Relaxed structures from a DFT study of Sb substituting for Si at the coincidence interface of B20 CoSi(001) with N-terminated TiN(111)

They can include metastable forms and reference structures, such as a clean host or a free molecule. Learned potentials proposed many of the starting structures, and made any amorphous part.

A periodic cell (Co72N60SbSi71Ti45), relaxed in r2SCAN with the first 54 atoms held:
249
Lattice="8.7644 0 0 -4.3822 13.1466 0 0.7467 -0.1852 22.2947" pbc="T T T"
Ti 0.09 1.75 17.892
Ti 5.977 6.956 17.897
Ti 0.124 12.297 17.925
Ti 6.015 1.684 18.019
Ti 1.597 4.384 18.033
Ti 4.493 4.379 17.973
Ti 3.064 6.923 18.027
Ti 3.074 1.722 18.06
Ti 7.395 4.309 18.058
Ti 0.034 7.047 18.051
Ti 1.582 9.596 18.06
Ti 4.477 9.56 18.067
Ti -1.312 9.662 18.142
Ti -2.784 12.291 18.069
Ti 3.059 12.15 18.187
N 5.948 5.239 18.941
N 3.077 0.031 19.008
N 5.958 -0.015 18.958
N 1.532 2.603 18.969
N 4.574 2.638 19.04
N 7.462 2.602 19.043
N 3.011 5.203 19.038
N 0.084 5.272 19.012
N 8.906 0.105 19.114
N 4.559 7.703 19.064
N -1.406 7.953 19.092
N 0.186 10.664 19.104
N 1.567 7.877 19.211
N 3.033 10.432 19.178
N -2.846 10.471 19.238
Co 2.188 0.262 20.638
Si 5.327 7.133 20.629
Co -2.133 9.058 20.647
Co 2.132 9.245 20.639
Co 6.234 0.248 20.744
Si 5.294 2.733 20.652
Si 1.304 2.799 20.677
Si 0.887 11.247 20.675
Si -0.209 4.94 20.756
Co 2.172 4.979 20.778
Co 6.237 5.01 20.767
Si 1.281 7.085 20.806
Si -3.098 11.272 20.809
Si 8.546 0.301 20.894
Co 7.627 2.656 21.034
Co 3.392 11.308 21.538
Si 4.17 0.264 21.617
Si -0.113 9.065 21.648
Si 4.188 4.735 21.657
Co -0.956 6.961 21.7
Si 4.215 9.076 21.666
Co 3.294 2.582 21.787
Co 3.347 6.999 21.851
Co -1.056 11.274 21.852
Co 0.275 1.766 0.295
Co 4.821 1.873 0.501
Si 5.753 4.078 0.529
Si 1.226 4.102 0.63
Co 0.409 6.202 0.623
Co 4.812 10.546 0.62
Co 0.452 10.61 0.629
Si 1.313 12.819 0.604
Si -3.144 12.87 0.627
Co 4.819 6.247 0.666
Si 5.689 8.432 0.664
Si 1.28 8.494 0.709
Si 7.013 1.867 1.273
Si -1.696 6.201 1.447
Si 2.671 1.841 1.476
Co -0.852 3.954 1.524
Co 3.581 3.996 1.534
Si 2.68 6.236 1.546
Si 2.659 10.671 1.46
Co -0.831 12.782 1.547
Co 3.533 12.78 1.512
Co -0.828 8.38 1.565
Co 3.56 8.413 1.587
Si -1.691 10.612 1.565
Co 1.326 0.545 2.781
Co 5.731 0.552 2.755
Si 0.455 2.651 2.794
Si 4.88 2.661 2.793
Co 1.335 4.897 2.79
Co 5.743 4.894 2.766
Co 1.344 9.328 2.829
Co 5.725 9.307 2.829
Si 4.852 11.456 2.848
Si 0.48 7.054 2.858
Si 4.88 7.055 2.854
Si 0.483 11.466 2.861
Si 7.852 0.494 3.629
Si -0.892 4.853 3.639
Si 3.496 4.854 3.641
Si 3.484 0.481 3.664
Co 2.603 2.699 3.676
Co 6.997 2.697 3.675
Co -1.755 7.104 3.706
Co 2.615 7.113 3.714
Si -0.889 9.252 3.696
Si 3.478 9.278 3.687
Co -1.764 11.493 3.739
Co 2.621 11.505 3.709
Co 0.428 1.793 4.955
Co 4.817 1.79 4.956
Si 1.292 4.037 4.991
Si 5.686 4.021 4.977
Co 0.433 6.191 4.978
Co 4.818 6.182 4.955
Si 1.298 8.446 5.043
Si 5.696 8.445 5.029
Co 0.42 10.595 5
Co 4.8 10.592 5.005
Si -3.096 12.805 5.03
Si 1.286 12.799 5.042
Si 2.678 1.821 5.828
Si 7.047 1.834 5.827
Co 3.542 3.954 5.814
Si -1.693 6.246 5.822
Si 2.674 6.238 5.811
Co -0.848 3.985 5.855
Co -0.831 8.4 5.918
Co 3.54 8.419 5.878
Si -1.688 10.63 5.895
Si 2.649 10.65 5.879
Co -0.841 12.74 5.922
Co 3.518 12.748 5.904
Si 0.497 2.664 7.127
Co 1.358 4.901 7.127
Co 5.764 4.871 7.085
Si 4.889 7.074 7.119
Co 1.341 9.347 7.144
Co 1.364 0.508 7.151
Co 5.739 0.503 7.156
Si 4.867 2.618 7.202
Si 0.501 7.101 7.236
Co 5.778 9.307 7.155
Si 4.859 11.451 7.218
Si 0.447 11.427 7.408
Si 3.522 4.795 7.88
Si -0.904 4.864 8.01
Co -1.752 7.076 8.023
Co 2.632 7.123 7.963
Si 3.501 0.45 8.085
Si 7.8 0.416 8.075
Co 2.663 2.695 8.074
Co 7.011 2.741 8.066
Si 3.412 9.227 8.056
Si -0.803 9.229 8.176
Co -1.745 11.418 8.184
Co 2.469 11.523 8.401
Co 4.845 6.098 9.103
Co 0.385 1.813 9.156
Co 4.749 10.542 9.22
Co 4.865 1.753 9.349
Si 1.224 3.963 9.289
Si 5.658 3.999 9.345
Co 0.4 6.157 9.281
Si 5.648 8.399 9.342
Si -3.146 12.831 9.388
Co 0.301 10.494 10.015
Si 7.103 1.835 10.207
Sb 2.694 6.007 10.223
Co 3.639 8.233 10.217
Si 1.231 12.821 10.151
Co -1.094 8.117 10.255
Si 1.186 8.283 10.313
Co -1.09 12.838 10.267
Si 2.326 1.822 10.354
Co 3.677 3.647 10.446
Co -0.726 4.044 10.373
Si 6.76 5.98 10.387
Si -2.031 10.413 10.37
Si 2.769 10.367 10.354
Co 3.642 12.847 10.379
N 7.369 2.645 11.789
N 1.651 2.484 11.923
N 4.482 2.693 11.934
N 1.591 13.03 11.931
N 8.914 -0.045 12.013
N 0.062 5.173 11.971
N 6.013 5.434 11.971
N 1.528 7.857 12.037
N 4.452 7.917 12.005
N -2.744 10.495 11.989
N 0.163 10.528 12
N 3.044 0.017 12.055
N 3.052 5.227 12.073
N -1.353 7.89 12.093
N 2.984 10.523 12.07
Ti 7.441 0.847 12.946
Ti 4.518 0.963 12.921
Ti 0.153 3.485 12.878
Ti 5.937 3.558 12.986
Ti 4.533 6.202 13.04
Ti 3.05 8.741 13.016
Ti 0.085 8.825 12.991
Ti 5.949 8.757 13.045
Ti 4.523 11.416 12.986
Ti -1.293 11.452 12.98
Ti 1.578 0.835 13.094
Ti 3.039 3.489 13.067
Ti 1.518 6.094 13.094
Ti -1.309 6.172 13.117
Ti 1.556 11.385 13.145
N 5.967 1.762 14.227
N 0.101 1.728 14.278
N 3.066 1.738 14.302
N 1.549 4.335 14.288
N 4.507 4.401 14.281
N 7.429 4.354 14.27
N 3.012 7.015 14.327
N 5.958 7.034 14.334
N -1.341 9.649 14.347
N 4.494 9.641 14.331
N -2.805 12.233 14.326
N 0.117 12.263 14.336
N 3.057 12.261 14.305
N 0.125 7.008 14.357
N 1.565 9.625 14.368
Ti 7.42 2.64 15.439
Ti 3.049 0 15.509
Ti 5.985 0.031 15.488
Ti 1.574 2.611 15.496
Ti 4.518 2.619 15.492
Ti 3.042 5.251 15.502
Ti 5.955 5.268 15.498
Ti -1.331 7.907 15.545
Ti 4.473 7.882 15.548
Ti 8.865 -0.055 15.557
Ti 0.108 5.209 15.553
Ti 1.567 7.894 15.556
Ti -2.801 10.502 15.566
Ti 0.104 10.502 15.566
Ti 3.054 10.502 15.585
N 1.591 0.857 16.735
N 4.507 0.902 16.715
N 7.425 0.865 16.695
N 0.106 3.497 16.697
N 3.033 3.488 16.714
N 5.975 3.492 16.684
N -1.323 6.13 16.72
N 1.559 6.129 16.749
N 4.481 6.105 16.718
N 1.609 11.39 16.749
N 3.031 8.732 16.803
N 0.107 8.788 16.801
N 5.963 8.78 16.767
N -1.36 11.389 16.767
N 4.499 11.368 16.817

A slab (Co72N60SbSi71Ti45, net moment 2.3 μB), relaxed in r2SCAN with the first 54 atoms held:
249
Lattice="8.7644 0 0 -4.3822 13.1466 0 0 0 33.54" pbc="T T F"
Ti 0.09 1.75 12.358
Ti 4.493 4.379 12.439
Ti 5.977 6.956 12.363
Ti 0.124 12.297 12.391
Ti 3.074 1.722 12.526
Ti 6.015 1.684 12.485
Ti -1.369 4.309 12.524
Ti 1.597 4.384 12.499
Ti 3.064 6.923 12.493
Ti 0.034 7.047 12.517
Ti 1.582 9.596 12.526
Ti 4.477 9.56 12.533
Ti -2.784 12.291 12.535
Ti -1.312 9.662 12.608
Ti 3.059 12.15 12.653
N 1.532 2.603 13.435
N 5.948 5.239 13.408
N 1.576 13.132 13.424
N 3.077 0.031 13.474
N 4.574 2.638 13.506
N 7.462 2.602 13.509
N 3.011 5.203 13.504
N 0.084 5.272 13.478
N 4.559 7.703 13.53
N 0.142 0.105 13.58
N -1.406 7.953 13.558
N 3.033 10.432 13.644
N 0.186 10.664 13.57
N 1.567 7.877 13.677
N -2.846 10.471 13.704
Co 2.188 0.262 15.104
Si 5.294 2.733 15.118
Si 1.304 2.799 15.143
Si 5.327 7.133 15.095
Co -2.133 9.058 15.113
Co 2.132 9.245 15.105
Si 0.887 11.247 15.142
Co 6.234 0.248 15.21
Si -0.209 4.94 15.222
Co 2.172 4.979 15.244
Co 6.237 5.01 15.233
Si 1.281 7.085 15.272
Si -3.098 11.272 15.275
Si 8.546 0.301 15.36
Co 7.627 2.656 15.5
Co 3.392 11.308 16.004
Si 4.17 0.264 16.083
Si 4.188 4.735 16.123
Si -0.113 9.065 16.114
Si 4.215 9.076 16.132
Co -0.956 6.961 16.166
Co 3.294 2.582 16.253
Co 3.347 6.999 16.317
Co -1.056 11.274 16.318
N 0.122 0.021 6.53
N 3.042 0.026 6.529
N 5.964 0.025 6.524
N 1.582 2.661 6.504
N 4.502 2.661 6.503
N 7.426 2.661 6.499
N 0.123 5.304 6.514
N 3.039 5.303 6.512
N 5.963 5.306 6.503
N -1.339 7.935 6.531
N 1.583 7.93 6.539
N 4.499 7.934 6.536
N -2.802 10.549 6.549
N 0.122 10.549 6.544
N 3.043 10.546 6.551
Ti 1.579 0.946 7.275
Ti 4.505 0.944 7.272
Ti 7.427 0.946 7.271
Ti 0.122 3.581 7.26
Ti 3.042 3.582 7.263
Ti 5.963 3.582 7.252
Ti -1.34 6.212 7.279
Ti 1.581 6.21 7.294
Ti 4.503 6.208 7.279
Ti -2.804 8.829 7.312
Ti 0.122 8.83 7.309
Ti 3.042 8.832 7.322
Ti -1.34 11.456 7.306
Ti 1.583 11.458 7.309
Ti 4.502 11.454 7.323
N 0.121 1.745 8.815
N 3.042 1.745 8.82
N 5.964 1.741 8.814
N -1.342 4.372 8.8
N 1.583 4.371 8.812
N 4.5 4.38 8.802
N 0.119 7.014 8.836
N 3.034 7.011 8.837
N 5.969 7.016 8.819
N 0.123 12.251 8.841
N 3.047 12.251 8.844
N -1.337 9.64 8.858
N 1.577 9.632 8.869
N 4.504 9.639 8.857
N -2.802 12.255 8.854
Ti 3.027 0 9.935
Ti 1.578 2.637 9.912
Ti 4.504 2.636 9.935
Ti 7.42 2.665 9.882
Ti 3.038 5.276 9.927
Ti 5.96 5.293 9.919
Ti 1.61 13.141 9.945
Ti 0.119 5.29 9.973
Ti -1.337 7.916 9.955
Ti 1.584 7.895 10.007
Ti 4.485 7.901 9.986
Ti -2.807 10.496 10.02
Ti 0.127 10.52 9.97
Ti 3.053 10.496 10.022
Ti -4.268 13.12 9.984
N 0.106 3.503 11.142
N 5.969 3.495 11.139
N 1.592 0.863 11.187
N 4.505 0.898 11.166
N 7.428 0.865 11.155
N 3.038 3.496 11.169
N -1.325 6.144 11.161
N 1.559 6.131 11.203
N 4.488 6.108 11.163
N -2.799 8.778 11.223
N 0.11 8.78 11.246
N -1.351 11.396 11.216
N 1.608 11.383 11.21
N 3.036 8.729 11.258
N 4.5 11.371 11.272
Co 1.008 1.593 17.076
Co 5.558 1.696 17.279
Si 6.506 3.891 17.301
Si 1.96 3.914 17.407
Co 1.143 6.015 17.407
Si -2.329 8.254 17.447
Co -3.235 10.38 17.395
Co 1.186 10.421 17.413
Si 2.046 12.64 17.382
Si -2.401 12.69 17.405
Co 5.551 6.049 17.459
Si 2.024 8.309 17.49
Si 7.748 1.693 18.06
Si -0.956 6.026 18.231
Si 3.407 1.664 18.254
Co -0.115 3.78 18.347
Co 4.329 3.82 18.325
Si 3.413 6.059 18.33
Si -0.956 10.438 18.343
Si 3.385 10.483 18.256
Co -0.092 12.604 18.333
Co 4.275 12.582 18.309
Co -0.088 8.192 18.353
Co 4.3 8.221 18.369
Co 6.479 0.376 19.543
Co 2.061 0.372 19.568
Si 1.199 2.477 19.603
Si 5.616 2.48 19.587
Co 2.075 4.724 19.582
Co 6.479 4.723 19.551
Co -2.298 9.125 19.614
Co 2.082 9.141 19.624
Si 1.216 6.875 19.662
Si 5.611 6.882 19.666
Si -3.172 11.275 19.651
Si 1.218 11.284 19.653
Si 8.595 0.323 20.431
Si 4.223 0.317 20.451
Co 3.344 2.541 20.474
Co 7.72 2.556 20.481
Si -0.153 4.687 20.456
Si 4.228 4.681 20.459
Co -1.026 6.922 20.518
Co 3.354 6.931 20.525
Si -0.157 9.071 20.492
Si 4.223 9.088 20.486
Co -1.026 11.322 20.531
Co 3.353 11.324 20.513
Co 1.157 1.631 21.768
Co 5.55 1.628 21.76
Si 2.031 3.863 21.822
Si 6.419 3.864 21.83
Co 1.162 6.01 21.794
Co 5.547 6.003 21.784
Co -3.217 10.403 21.801
Co 1.155 10.405 21.804
Si -2.356 12.641 21.834
Si 2.036 12.643 21.83
Si -2.341 8.258 21.854
Si 2.034 8.259 21.852
Si 3.404 1.68 22.628
Si 7.786 1.676 22.63
Si -0.973 6.06 22.649
Si 3.408 6.061 22.648
Co -0.11 3.818 22.691
Co 4.273 3.82 22.687
Co -0.106 8.212 22.725
Co 4.277 8.212 22.714
Si -0.977 10.455 22.684
Si 3.405 10.453 22.658
Co -0.106 12.59 22.71
Co 4.276 12.591 22.702
Co 2.092 0.372 23.973
Co 6.471 0.37 23.974
Si 1.203 2.508 24.029
Si 5.587 2.509 24.029
Co 2.095 4.748 23.965
Co 6.479 4.749 23.969
Si 1.207 6.889 24.049
Si 5.588 6.886 24.043
Co -2.281 9.137 24.003
Co 2.091 9.141 23.989
Si -3.171 11.272 24.07
Si 1.192 11.274 24.078
Si 4.218 0.323 24.847
Si -0.158 4.673 24.849
Si 4.22 4.688 24.848
Si 8.597 0.311 24.852
Co 3.337 2.544 24.851
Co 7.717 2.532 24.856
Co -1.041 6.901 24.873
Co 3.34 6.912 24.866
Si -0.167 9.07 24.904
Si 4.216 9.071 24.872
Co 3.337 11.298 24.881
Co -1.04 11.3 24.951
Co 1.192 1.621 26.134
Co 5.582 1.619 26.135
Co 1.198 5.967 26.137
Co 5.576 5.972 26.141
Co -3.213 10.361 26.179
Co 1.202 10.367 26.177
Si -2.335 12.649 26.342
Si 2.077 3.839 26.413
Si 6.456 3.833 26.406
Si -2.338 8.193 26.352
Si 2.066 8.205 26.406
Si 2.073 12.619 26.396
Si 7.817 1.607 27.025
Si 3.429 1.666 27.025
Co -0.12 3.763 26.975
Co 4.264 3.799 26.977
Si -0.957 5.93 27.024
Si 3.431 5.985 27.03
Co -0.121 8.052 26.999
Co 4.247 8.147 26.99
Co 4.254 12.553 26.98
Co -0.109 12.673 26.996
Si 3.422 10.365 27.052
Sb -0.948 10.37 27.648

A slab (Co72N60SbSi71Ti45, net moment 1.5 μB), relaxed in r2SCAN with the first 54 atoms held:
249
Lattice="8.7644 0 0 -4.3822 13.1466 0 0 0 33.54" pbc="T T F"
Ti 0.09 1.75 12.358
Ti 4.493 4.379 12.439
Ti 5.977 6.956 12.363
Ti 0.124 12.297 12.391
Ti 3.074 1.722 12.526
Ti 6.015 1.684 12.485
Ti -1.369 4.309 12.524
Ti 1.597 4.384 12.499
Ti 3.064 6.923 12.493
Ti 0.034 7.047 12.517
Ti 1.582 9.596 12.526
Ti 4.477 9.56 12.533
Ti -2.784 12.291 12.535
Ti -1.312 9.662 12.608
Ti 3.059 12.15 12.653
N 1.532 2.603 13.435
N 5.948 5.239 13.408
N 1.576 13.132 13.424
N 3.077 0.031 13.474
N 4.574 2.638 13.506
N 7.462 2.602 13.509
N 3.011 5.203 13.504
N 0.084 5.272 13.478
N 4.559 7.703 13.53
N 0.142 0.105 13.58
N -1.406 7.953 13.558
N 3.033 10.432 13.644
N 0.186 10.664 13.57
N 1.567 7.877 13.677
N -2.846 10.471 13.704
Co 2.188 0.262 15.104
Si 5.294 2.733 15.118
Si 1.304 2.799 15.143
Si 5.327 7.133 15.095
Co -2.133 9.058 15.113
Co 2.132 9.245 15.105
Si 0.887 11.247 15.142
Co 6.234 0.248 15.21
Si -0.209 4.94 15.222
Co 2.172 4.979 15.244
Co 6.237 5.01 15.233
Si 1.281 7.085 15.272
Si -3.098 11.272 15.275
Si 8.546 0.301 15.36
Co 7.627 2.656 15.5
Co 3.392 11.308 16.004
Si 4.17 0.264 16.083
Si 4.188 4.735 16.123
Si -0.113 9.065 16.114
Si 4.215 9.076 16.132
Co -0.956 6.961 16.166
Co 3.294 2.582 16.253
Co 3.347 6.999 16.317
Co -1.056 11.274 16.318
N 0.122 0.021 6.531
N 3.042 0.026 6.529
N 5.964 0.025 6.524
N 1.582 2.661 6.505
N 4.502 2.661 6.503
N 7.426 2.661 6.5
N 0.123 5.304 6.514
N 3.039 5.303 6.512
N 5.963 5.305 6.503
N -1.339 7.934 6.531
N 1.583 7.93 6.54
N 4.499 7.934 6.536
N -2.802 10.549 6.549
N 0.122 10.549 6.544
N 3.043 10.546 6.552
Ti 1.579 0.946 7.275
Ti 4.505 0.944 7.272
Ti 7.427 0.946 7.271
Ti 0.122 3.581 7.26
Ti 3.042 3.582 7.263
Ti 5.963 3.582 7.252
Ti -1.34 6.212 7.279
Ti 1.581 6.21 7.294
Ti 4.503 6.208 7.279
Ti -2.804 8.829 7.311
Ti 0.123 8.829 7.309
Ti 3.042 8.832 7.323
Ti -1.34 11.456 7.306
Ti 1.583 11.458 7.309
Ti 4.502 11.454 7.323
N 0.121 1.744 8.816
N 3.042 1.745 8.82
N 5.964 1.741 8.814
N -1.342 4.372 8.8
N 1.583 4.37 8.813
N 4.5 4.38 8.802
N 0.119 7.014 8.837
N 3.034 7.011 8.837
N 5.969 7.016 8.82
N 0.123 12.251 8.841
N 3.046 12.251 8.844
N -1.337 9.64 8.859
N 1.577 9.632 8.869
N 4.504 9.639 8.858
N -2.802 12.255 8.854
Ti 3.028 -0.001 9.935
Ti 1.578 2.637 9.912
Ti 4.504 2.636 9.935
Ti 7.42 2.665 9.882
Ti 3.038 5.276 9.928
Ti 5.96 5.293 9.919
Ti 1.61 13.14 9.945
Ti 0.119 5.291 9.973
Ti -1.337 7.916 9.954
Ti 1.584 7.895 10.007
Ti 4.485 7.901 9.986
Ti -2.807 10.496 10.02
Ti 0.126 10.52 9.97
Ti 3.053 10.496 10.022
Ti -4.267 13.119 9.984
N 0.106 3.502 11.142
N 5.969 3.494 11.139
N 1.592 0.863 11.187
N 4.505 0.898 11.166
N 7.428 0.865 11.156
N 3.038 3.496 11.169
N -1.326 6.144 11.161
N 1.559 6.131 11.203
N 4.488 6.108 11.163
N -2.799 8.778 11.224
N 0.11 8.78 11.246
N -1.351 11.396 11.216
N 1.608 11.383 11.21
N 3.036 8.729 11.258
N 4.5 11.371 11.272
Co 1.007 1.594 17.075
Co 5.558 1.699 17.279
Si 6.507 3.892 17.303
Si 1.96 3.914 17.408
Co 1.143 6.013 17.41
Si -2.33 8.253 17.446
Co -3.235 10.38 17.394
Co 1.186 10.421 17.412
Si 2.045 12.641 17.381
Si -2.401 12.691 17.404
Co 5.551 6.048 17.46
Si 2.025 8.309 17.49
Si 7.748 1.696 18.056
Si -0.957 6.027 18.233
Si 3.407 1.666 18.255
Co 4.326 3.821 18.328
Si 3.412 6.059 18.332
Si -0.955 10.438 18.341
Si 3.386 10.484 18.255
Co -0.091 12.606 18.331
Co 4.275 12.584 18.306
Co -0.114 3.782 18.353
Co -0.086 8.191 18.353
Co 4.299 8.22 18.369
Co 6.481 0.381 19.54
Co 2.061 0.375 19.566
Si 1.201 2.478 19.606
Si 5.618 2.485 19.587
Co 2.077 4.723 19.586
Co 6.479 4.723 19.555
Co -2.299 9.123 19.611
Co 2.081 9.142 19.624
Si -3.173 11.277 19.649
Si 1.219 11.286 19.649
Si 1.216 6.874 19.666
Si 5.61 6.88 19.668
Si 4.221 0.321 20.447
Si 8.597 0.326 20.427
Co 3.34 2.547 20.484
Co 7.721 2.56 20.487
Si -0.153 4.688 20.463
Si 4.229 4.68 20.466
Co -1.026 6.922 20.522
Co 3.353 6.928 20.53
Si -0.157 9.073 20.489
Si 4.221 9.088 20.484
Co -1.026 11.324 20.524
Co 3.354 11.328 20.512
Co 1.155 1.626 21.778
Co 5.54 1.635 21.75
Si 2.034 3.865 21.837
Si 6.418 3.864 21.842
Co 1.16 6.008 21.8
Co 5.545 6 21.791
Si -2.344 8.258 21.848
Co -3.221 10.405 21.794
Co 1.157 10.409 21.799
Si -2.347 12.645 21.838
Si 2.034 12.648 21.817
Si 2.034 8.26 21.851
Si 3.41 1.68 22.646
Si 7.789 1.69 22.639
Co -0.107 3.822 22.709
Co 4.278 3.817 22.705
Si -0.976 6.062 22.658
Si 3.407 6.059 22.658
Co -0.104 8.213 22.718
Co 4.274 8.208 22.707
Si -0.972 10.458 22.666
Si 3.405 10.46 22.659
Co -0.102 12.598 22.696
Co 4.286 12.61 22.708
Co 6.47 0.389 23.917
Co 2.093 0.382 23.981
Si 1.195 2.502 24.049
Co 2.091 4.752 23.98
Co 6.471 4.752 23.982
Co -2.283 9.136 23.983
Co 2.087 9.142 23.986
Si -3.177 11.282 24.047
Si 5.576 2.494 24.073
Si 1.204 6.893 24.056
Si 5.586 6.892 24.052
Si 1.225 11.321 24.1
Si 4.223 9.073 24.848
Si 4.27 0.301 24.875
Si 8.52 0.295 24.912
Co 3.337 2.535 24.873
Co 7.701 2.545 24.878
Si -0.167 4.692 24.867
Si 4.216 4.688 24.866
Co -1.047 6.919 24.877
Co 3.338 6.919 24.876
Si -0.155 9.08 24.873
Co -1.049 11.307 24.877
Co 3.358 11.293 24.852
Co 1.178 1.611 26.142
Co -3.196 10.37 26.138
Co 5.576 1.615 26.218
Co 1.192 5.992 26.153
Co 5.571 5.988 26.151
Co 1.205 10.358 26.172
Si 2.062 3.844 26.404
Si 6.447 3.846 26.447
Si -2.326 8.224 26.409
Si 2.055 8.212 26.415
Si -2.347 12.614 26.395
Si 3.407 1.601 27.023
Si 7.825 1.652 27.031
Co -0.12 3.797 26.99
Co 4.239 3.784 26.992
Si -0.955 5.985 27.039
Si 3.431 5.992 27.038
Co -0.142 8.157 26.999
Co 4.247 8.169 26.99
Si -0.978 10.355 27.007
Si 3.415 10.375 26.968
Co -0.186 12.542 26.951
Co 4.256 12.552 27.029
Sb 1.97 12.623 28.094
